Simulation summary

Ga2In2PSb3 in #156
functional: PET-OMat-S (machine-learned potential)
shear modulus (Hill average): 23.30 GPa
Young's modulus (Hill average): 59.27 GPa
elastic constant C11: 74.55 GPa
elastic constant C12: 31.16 GPa
elastic constant C13: 20.94 GPa
elastic constant C33: 95.10 GPa

GdSi(010) slab in #62, 5.8 Å film
functional: PBEsol+SOC
density of states within about 0.2 eV of the Fermi level: 1.337 states/eV per atom
largest spin moment on one atom: 6.887 μB
largest orbital moment on one atom, in size: 0.136 μB

B7Mg in #74, Hg_{B} (site 1 of 5), 1 in 28
functional: AM05
remark: doubtful: it includes the strain energy of another functional's geometry
substitution energy: 6.03 eV

CdHg2MgTe4(11-20) slab in #160, 11.5 Å film
functional: HSE06 hybrid DFT
computed smallest direct gap: 1.587 eV

Cd3HgS2Se2 in #160, Ga_{Hg}, 1 in 4
functional: rev-vdW-DF2
remark: doubtful: it includes the strain energy of another functional's geometry
substitution energy: -0.72 eV

As2CuPdSr2 in #187
functional: r2SCAN meta-GGA
density of states within about 0.2 eV of the Fermi level: 0.226 states/eV per atom

L10 VIr in P4/mmm
functional: HISS+SOC
computed band gap: 0.00 eV

scheelite-type O4TmV
functional: PET-OMat-S (machine-learned potential)
elastic constant C44: 56.22 GPa
Poisson's ratio (Hill average): 0.322
longitudinal speed of sound in a polycrystal: 5.856 km/s
transverse speed of sound in a polycrystal: 3.000 km/s
elastic Debye temperature: 439.6 K

Ge-III, Cd_{Ge} (site 1 of 2), 1 in 48
functional: DFT (PBEsol)
substitution energy: 1.32 eV

BaMnFeAs2 in I-4m2
functional: DFT (PBEsol)
remark: doubtful
elastic constant C13: 40.78 GPa
elastic constant C33: 84.00 GPa
elastic constant C44: 42.77 GPa
largest spin moment on one atom: 2.742 μB
Poisson's ratio (Hill average): 0.215
longitudinal speed of sound in a polycrystal: 3.931 km/s

LiLuTe2(11-20) slab in #166, 14.7 Å film
functional: PET-OMAD-S (machine-learned potential)
surface energy: 0.50 J/m²

MgZn7O8 in C2, neutral O vacancy (site 2 of 4), 32-atom cell
functional: HSE06 hybrid DFT
computed widest gap near the Fermi level: 2.793 eV
computed gap between filled and empty levels: 2.793 eV

Co5Ir3 in #139, Co_{Ir} (q = 0) (next to 8 Co and 4 Ir), 32-atom cell
functional: PBEsol+DMFT
largest lasting moment of a d shell in the paramagnet: 0.866 μB
largest instantaneous moment of a d shell: 1.686 μB

delta-Pd2Al3 in P-3m1, In substituting for Pd, 1 in 18
functional: rev-vdW-DF2
density of states within about 0.4 eV of the Fermi level: 0.222 states/eV per atom

9R-BaO3Ru, Y_{Ba} (site 2 of 2), 1 in 6
functional: r2SCAN meta-GGA
lattice constant a: 5.735 Å
lattice constant c: 21.53 Å
change in volume per atom: -0.648 %

CoGa2(010) slab in #70, 8.7 Å film
functional: DFT (PBEsol)
surface energy: 1.52 J/m²

CoNiGeSi in Pmm2
functional: PET-OMat-S (machine-learned potential)
remark: doubtful: it relaxed to a cell whose proportions differ from the given one's by over 8%
volume: 12.3 Å³ per atom

Sc2Te3 in #11
functional: SevenNet-l3i5 (machine-learned potential)
lowest optical phonon at the zone centre (negative if imaginary): 44.45 cm⁻¹

O8Si2SnZn2 in #12, V_{Si} (q = 0), 26-atom cell
functional: HSE06 hybrid DFT
net spin moment of the cell: 4 μB
largest spin moment on one atom: 0.851 μB

Al2Br3P3Si2 in #157, free-standing 2D crystal, 2 layers
functional: sX-LDA
remark: doubtful
electron affinity: 3.91 eV

ordered K0.4Li0.6Br(010) slab in #12, 8.4 Å film
functional: HISS
computed band gap: 5.85 eV

In3Se2S2 in C2/m, (110) surface, 14.8 Å film
functional: r²SCAN+rVV10
electron affinity: 5.05 eV

cubic CdO2 in Pa-3, neutral Li interstitial, 24-atom cell
functional: DFT (PBEsol)
remark: doubtful: the moment doesn't fit the electron count, so bands are partly filled on this k-mesh
net spin moment of the cell: 0.664 μB
largest spin moment on one atom: 0.115 μB

Nb4Ni3Pt in #42
functional: r2SCAN meta-GGA
volume: 14.7 Å³ per atom